## FeRhO3 (P63/mmc)
r²SCAN+U results
largest atom-resolved magnetic moment: 3.73 μ_B
magnetic polarization J: 0.00 T
ferromagnetic stabilization energy relative to the lowest competing magnetic order: -264 meV per magnetic atom

## YSc2Ge (Pnma)
DFT-r2SCAN results
largest atom-resolved magnetic moment: 0.41 μ_B
magnetic polarization J: 0.00 T
Fermi-level spin polarization magnitude: 0.00 %
ferromagnetic stabilization energy relative to the lowest competing magnetic order: -15 meV per magnetic atom

## ZrCo2Ag (P3)
DFT-r2SCAN results
remark: the magnetic order is undecided
largest atom-resolved magnetic moment: 1.67 μ_B
magnetic polarization J: 0.33 T
Fermi-level spin polarization magnitude: 21 %
ferromagnetic stabilization energy relative to the lowest competing magnetic order: -1 meV per magnetic atom

## YZn2MoO6 (Pc)
DFT-r2SCAN results
largest atom-resolved magnetic moment: 0.45 μ_B
magnetic polarization J: 0.00 T
ferromagnetic stabilization energy relative to the lowest competing magnetic order: -4 meV per magnetic atom

## Ba2SnMo2N4 (I4/mmm)
DFT-r2SCAN results
largest atom-resolved magnetic moment: 0.37 μ_B
magnetic polarization J: 0.12 T
Fermi-level spin polarization magnitude: 10 %
ferromagnetic stabilization energy relative to the lowest competing magnetic order: 6 meV per magnetic atom

## Eu2Si (Pnma)
DFT-r2SCAN results
largest atom-resolved magnetic moment: 6.86 μ_B
magnetic polarization J: 1.88 T
Fermi-level spin polarization magnitude: 100 %
ferromagnetic stabilization energy relative to the lowest competing magnetic order: 22 meV per magnetic atom

## VMoF8 (P-1)
r²SCAN+U+rVV10 results
remark: the magnetic order is undecided
largest atom-resolved magnetic moment: 1.02 μ_B
magnetic polarization J: 0.00 T
ferromagnetic stabilization energy relative to the lowest competing magnetic order: -1 meV per magnetic atom

## NbCoPd4 (P4/nmm)
DFT-r2SCAN results
remark: the magnetic order is undecided
largest atom-resolved magnetic moment: 2.15 μ_B
magnetic polarization J: 0.00 T
Fermi-level spin polarization magnitude: 0.00 %
ferromagnetic stabilization energy relative to the lowest competing magnetic order: -1 meV per magnetic atom